hydroxylated anatase TiO2(001), with 4.7 terminal OH per nm², Ti atom (in C8H25N4Ti; bonded to 4 N, and to O of the surface) of reacted Ti(NMe2)4 (turned into C8H25N4Ti (with H from the slab, on O)), coverage 0.78 per nm² / r²SCAN ΔSCF on r²SCAN+rVV10 geometries (remark: its lab check passed, but had no case like this; the real surface's full reconstruction is left out; its calibration, in a metal, may not carry over; other products may be lower; less sure for a transition metal in a compound) / core-level Ti 2p3/2 binding energy (from the vacuum level of the adsorbate-free surface, calibrated to one measured line): 461.79 eV